DFT results

[PET-OMAD, Reuss's bound at 300 K, on a structure that the potential relaxed and DFT didn't] Si2ON2 (space group Cmc21): bulk modulus = 127 GPa
[BEEF-vdW] Zr2SnC MAX phase (space group P63/mmc): bulk modulus = 129 GPa
[RPA] Be4B (space group No. 129), r2SCAN-optimized structure: bulk modulus = 139 GPa [experiment: bulk modulus 132 GPa (ceramic, contains BeO and BeB2 impurities, some porosity)]
[r²SCAN+D3] FeAl (space group No. 221): bulk modulus = 108 GPa [experiment: bulk modulus 138 GPa (298 K, isothermal)]